Calculated properties

At the HSE06 level, the (100) surface of tetragonal Sr2Sb2Te (space group I4/mmm) (8.6 Å film) shows an ionization energy of 4.6 eV.

According to rMS-RPBEl, an atomically thin sheet of monoclinic RuSe2 (space group C2/m) (1 layer) has an ionization energy of 5.0 eV.

According to r2SCAN+rVV10, the (11-20) surface of rhombohedral B4PAs2Sb (space group R3m) (6.8 Å film) has an ionization energy of 5.4 eV.

At the r2SCAN level, the (110) surface of monoclinic FeF2 (space group C2/m) (12.0 Å film) (remark: not the ground state) shows an ionization energy of 4.2 eV.

According to HSE06+D3, a sheet of Zr2Sn3Se10 (space group C2/m) (1 layer) has an ionization energy of 6.4 eV.

At the r2SCAN level, the (010) surface of triclinic Cu3Nb2O8 (space group P-1) (4.8 Å film) (remark: not the ground state) shows an ionization energy of 8.2 eV.

At the HSE06 level, the (001) surface of monoclinic SrOsO3 (space group C2/m) (8.2 Å film) shows an ionization energy of 4.9 eV.

According to HISS, the (010) surface of monoclinic BaSr4O5 (space group C2/m) (5.5 Å film) has an ionization energy of 3.9 eV.

According to HLE16, a neutral titanium-on-zirconium antisite in a sheet of ZrTiI4 (36-atom cell) has an ionization energy of 5.6 eV.

According to TM, the (010) surface of orthorhombic MgCd2STe2 (space group Imm2) (19.9 Å film) has an ionization energy of 5.5 eV.

According to r2SCAN, the (001) surface of tetragonal K2NaNbSe4 (space group I-42m) (10.9 Å film) has an ionization energy of 5.5 eV.

At the HSE06 level, the (110) surface of antifluorite Rb2O (14.2 Å film) shows an ionization energy of 2.7 eV.

At the HSE06 level, the (11-20) surface of rhombohedral CuInO3 (space group R3m) (5.1 Å film) shows an ionization energy of 6.7 eV.

At the r2SCAN level, the (100) surface of In2GaAs2Sb (space group I-4m2) (8.6 Å film) shows an ionization energy of 4.8 eV.

At the HSE06 level, the (110) surface of Cs3Au2Br (space group P4/mmm) (11.9 Å film) shows an ionization energy of 4.1 eV.

At the r2SCAN+SOC level, the (10-10) surface of trigonal NaLi2LaP2 (space group P-3m1) (11.1 Å film) shows an ionization energy of 4.0 eV.